| Formula | Space group | System | Theory | Result |
|---|---|---|---|---|
| Nb4Ga2C | Fd-3m | - | r2SCAN meta-GGA | states at the Fermi level 0.32 per eV per atom |
| Y3MgO | Pm-3m | - | r2SCAN meta-GGA | wavelength (dip in reflectance) 410 nm; reflectance (dip in reflectance) 47 % |
| PrH2 | Fm-3m | - | r2SCAN meta-GGA | mean interband ε2 from 800 to 2500 nm 0.00 |
| RbBaAsS4 | P2_1/m | - | r²SCAN+rVV10 | field gradient Vzz (Rb) -2.63 ×10²¹ V/m²; field gradient's asymmetry (Rb) 0.56; quadrupole coupling size (Rb) 8.49 MHz; highest NQR line (Rb) 4.46 MHz; field gradient Vzz (Ba) -7.53 ×10²¹ V/m²; field gradient's asymmetry (Ba) 0.02 |
| Ba4LaCrTi4O15 | Cmmm | - | r²SCAN+U | calculated band gap 1.86 eV |
| Ac(OH)S | P3m1 | - | r2SCAN meta-GGA | electron mass (in the ab plane) 0.42 m_e; electron mass (along c) 0.49 m_e |
| InAlO3 | Pnma | - | r2SCAN meta-GGA | electron mass (along c) 0.29 m_e; electron mass (along b) 0.31 m_e; electron mass (along a) 0.33 m_e |
| Y4Al2S | C2/m | - | r2SCAN meta-GGA | formation energy -0.92 eV per atom |
| Au6In2Ga | P-3m1 | - | r2SCAN meta-GGA | mean Bader charge (Au) -0.41 e; mean Bader charge (In) 0.83 e; mean Bader charge (Ga) 0.77 e |
| LaCu8Al4 | I4/mmm | - | r2SCAN meta-GGA | volume 14.5 Å³ per atom |
| AgSb | P-1 | 121Sb Mössbauer parameters | r2SCAN meta-GGA | isomer shift against InSb (Sb) -1.99 mm/s; quadrupole coupling (Sb) 4.81 mm/s; field gradient Vzz (Sb) -11.0 ×10²¹ V/m²; field gradient's asymmetry (Sb) 0.19 |
| Ce2ReC2 | Pnma | - | r2SCAN meta-GGA | field gradient Vzz (Re) -44.1 ×10²¹ V/m²; field gradient's asymmetry (Re) 0.91; quadrupole coupling size (Re) 2069 MHz; highest NQR line (Re) 555 MHz |
| Cd4MnTe5 | I-4 | - | r²SCAN+rVV10 | formation energy -0.52 eV per atom |
| Cs2NaEuBr6 | Fm-3m | - | r²SCAN+rVV10 | nearest neighbours (Eu–Br) 2.82 Å; nearest neighbours (Na–Br) 2.83 Å; nearest neighbours (Cs–Br) 4.00 Å |
| Ba5Zn2 | C2/c | - | r2SCAN meta-GGA | formation energy -0.09 eV per atom |
| C9H13NO2S | P2_1 | - | r²SCAN+rVV10 | electron mass (along a) 3.7 m_e; electron mass (along b) 5.3 m_e; electron mass (normal to the ab plane) 36 m_e |
| CeAg2Sc2S6 | C2/m | - | r²SCAN shifted to the HSE06 gap | refractive index at 589 nm (nearly perpendicular to the ab plane) 2.94; refractive index at 589 nm (at 7° from a) 3.19; refractive index at 589 nm (along b) 3.23 |
| breithauptite (NiSb) | P6_3/mmc | - | r2SCAN meta-GGA | interband ε2 (0.5 eV) 50; interband ε2 (0.75 eV) 30; interband ε2 (1 eV) 26; interband ε2 (1.25 eV) 25; interband ε2 (1.5 eV) 22; interband ε2 (2 eV) 15 |
| Ba2Ti3O8 | C2/m | - | r2SCAN meta-GGA | electrons per atom (filled shells, Ba 5p) 5.9; band centre from the valence band top (filled shells, Ba 5p) -10.29 eV; electrons per atom (filled shells, Ti 3d) 2.0; band centre from the valence band top (filled shells, Ti 3d) -2.92 eV; electrons per atom (filled shells, O 2p) 5.0; band centre from the valence band top (filled shells, O 2p) -2.02 eV |
| ScZr2Te4 | C2/m | - | r²SCAN+rVV10 | volume 27.5 Å³ per atom |
| MgRuZn4 | Immm | - | r2SCAN meta-GGA | unscreened plasma energy of free electrons 4.25 eV; least unscreened plasma energy over polarisations 3.02 eV; lowest plasmon 14.31 eV; sunlight absorbed by an opaque piece 49 %; daylight through a 10 nm film 24 %; width of hyperbolic range 0.00 eV |
| Rb3PuV2O8 | P-3m1 | - | r²SCAN shifted to the HSE06 gap | calculated onset above band gap 0.11 eV; onset of direct absorption at 10 per μm 2.83 eV; direct absorption at 589 nm 0.00 per μm; efficiency of an ideal solar cell 0.5 μm thick by direct absorption 12.2 % |
| RbAgAuBr6 | P1 | - | r²SCAN+rVV10 | mean electron effective mass 5.60 electron masses |
| NH4CdCl3-type RbSnI3 | - | - | r²SCAN+rVV10 | shear modulus 7.9 GPa; Young's modulus 20.5 GPa; Poisson ratio 0.30; density 4.71 g/cm³; hydrostatic bulk modulus 16.7 GPa; universal anisotropy index 0.87 |